DFT results

BiCuSrTe$_{3}$ (space group P2$_{1}$/m, #11) / PET-OMat-S (machine-learned potential) / formation energy: -0.7 eV/atom
SnCu$_{3}$ (space group P6$_{3}$/mmc, #194) / r²SCAN+SOC / formation energy: 0.0 eV/atom [observed: SnCu3 (ε): formation enthalpy -33 kJ/mol (298 K)]
SrCaAu2Ga2 (space group P-3m1) / AM05 (remark: doubtful: it includes the strain energy of another functional's geometry) / formation energy: -0.7 eV/atom
BaSiN$_{2}$ (space group I$\bar{4}$2d, #122) / PET-MAD-S 1.6 (machine-learned potential) / formation energy: -1.3 eV/atom
HfSi (space group Fm-3m) / r2SCAN meta-GGA / formation energy: -0.6 eV/atom [observed: HfSi (Pnma): formation enthalpy -142.26 kJ/mol]
GaMg$_{7}$ (space group P$\bar{6}$m2, #187) / DFT (PBEsol) / formation energy: 0.0 eV/atom
Pt$_{6}$SnZr (space group Fm$\bar{3}$m, #225) / DFT-LDA / formation energy: -0.7 eV/atom
CuAgMg$_{4}$ (space group I422, #97) / BLYP / formation energy: -0.2 eV/atom